Calculated properties

compound	symmetry	system	functional	result
CrO₂Sr	P4/mmm	ε_biax = +2% in the (100) plane, all other strains zero	SevenNet-l3i5 (machine-learned potential)	E_strain 8.306 meV atom⁻¹; half-trace of the in-plane stress tensor (compression negative) 4.447 GPa
Rb2TeSeS4	P1	+1.2% uniaxial strain along [001]	r2SCAN	E_strain 0.179 meV atom⁻¹; tension-positive uniaxial stress 0.150 GPa
MgPbSSe	R3m	under uniaxial strain of +2.4% in the [0001] direction, other dimensions fixed	PET-OMat-S (machine-learned potential)	E_strain 4.035 meV atom⁻¹; tension-positive uniaxial stress 2.208 GPa
ordered GaP₀.₅As₀.₅	Cm	(010)-plane biaxial strain: +3%	PBEsol	E_strain 19.25 meV atom⁻¹; half-trace of the in-plane stress tensor (compression negative) 4.631 GPa
CoGa₄IrSc₂	Amm2	(001)-plane biaxial strain: -1%	SevenNet-0 (machine-learned potential)	E_strain 1.670 meV atom⁻¹; half-trace of the in-plane stress tensor (compression negative) -1.650 GPa
InNi₂	Cmcm	under uniaxial strain of +3% in the [100] direction, other dimensions fixed	PET-MAD-S 1.6 (machine-learned potential)	E_strain 6.147 meV atom⁻¹; tension-positive uniaxial stress 4.761 GPa
S₃Se₃TiZr₂	R3	uniaxial strain ε = +1% along [112̄0]	r2SCAN+D3(BJ)	E_strain 0.810 meV atom⁻¹; tension-positive uniaxial stress 1.225 GPa
Au₅CuIn₂	Pmm2	(010)-plane biaxial strain: -2%	PBEsol	E_strain 3.846 meV atom⁻¹; half-trace of the in-plane stress tensor (compression negative) -1.509 GPa
Ge₃Y	Cmcm	(100)-plane biaxial strain: -1%	SevenNet-l3i5 (machine-learned potential)	E_strain 1.441 meV atom⁻¹; half-trace of the in-plane stress tensor (compression negative) -1.108 GPa
BaHf₂O₆Pb	Pmm2	[001]–[010] shear strain: +6.75%	MACE-MPA-0 (machine-learned potential)	E_strain 15.66 meV atom⁻¹; shearing stress 4.982 GPa
ordered Y₂Hf₀.₅Zr₁.₅O₇	R3̄m	(0001)-plane biaxial strain: -3%	PBEsol	E_strain 25.10 meV atom⁻¹; half-trace of the in-plane stress tensor (compression negative) -10.67 GPa
Pb₂S₃Sn	Amm2	uniaxial strain ε = -1% along [001]	r2SCAN+rVV10	E_strain 0.501 meV atom⁻¹; tension-positive uniaxial stress -0.590 GPa
barium cuprate	Cmmm	uniaxial strain ε = -0.8% along [010]	PBEsol	E_strain 0.646 meV atom⁻¹; tension-positive uniaxial stress -1.768 GPa
ordered YP₀.₈Sb₀.₂	R3̄m	ε_biax = -4.5% in the (101̄0) plane, all other strains zero	PET-OMAD-S (machine-learned potential)	E_strain 65.36 meV atom⁻¹; half-trace of the in-plane stress tensor (compression negative) -11.02 GPa
GaBN2	P-4m2	+2% uniaxial strain along [110]	PBEsol	E_strain 3.210 meV atom⁻¹; tension-positive uniaxial stress 6.404 GPa
ordered FrZn₀.₅Cd₀.₅As	P6̄m2	(0001)-plane biaxial strain: +1.5%	SG4	E_strain 3.989 meV atom⁻¹; half-trace of the in-plane stress tensor (compression negative) 1.354 GPa